Computed values

r²SCAN gives Ti2BiAlO6 [P4/mmm, tetragonal] a length of lattice vector a of 3.909 Å, a unit cell dimension c of 7.796 Å, a calculated density of 5.962 g/cm³, a mean nearest-neighbour distance of 2.101 Å, a shortest Ti nearest-neighbour distance of 1.923 Å and a maximum distance from Ti to its first-shell neighbors of 1.975 Å.

GGA-PBEsol gives Co2AgCu2 [C2/m, monoclinic] a length of lattice vector a of 8.019 Å, a unit-cell parameter b of 3.520 Å, a unit cell dimension c of 5.844 Å, a calculated density of 9.667 g/cm³, a mean nearest-neighbour distance of 2.494 Å and an angle between the a and c axes of the conventional cell of 132.7 degrees.

r²SCAN predicts that TiGeSiO6 [P2, monoclinic] (-1.2% [001] uniaxial strain) has a length of lattice vector a of 5.273 Å, a unit-cell parameter b of 5.967 Å, a unit cell dimension c of 5.357 Å, a calculated density of 2.723 g/cm³, a mean nearest-neighbour distance of 1.675 Å and a shortest O nearest-neighbour distance of 1.613 Å.

PBE+D3(BJ) gives WMoS4 [P-6m2, hexagonal] (under biaxial strain of -3% in the (0001) plane) a length of lattice vector a of 3.056 Å, a unit cell dimension c of 12.22 Å, a calculated density of 6.854 g/cm³, a mean nearest-neighbour distance of 2.385 Å, a shortest Mo nearest-neighbour distance of 2.381 Å and a maximum distance from Mo to its first-shell neighbors of 2.381 Å.